cleavage of bromine from surface-bound SiBr2N(CH3)2, with SiBrN(CH3)2 and Br both staying adsorbed, on Mo3Si(110) terminated by silicon
functional: RPBE//rev-vdW-DF2
remark: not checked against measurements
reaction energy with each species adsorbed separately: -0.15 eV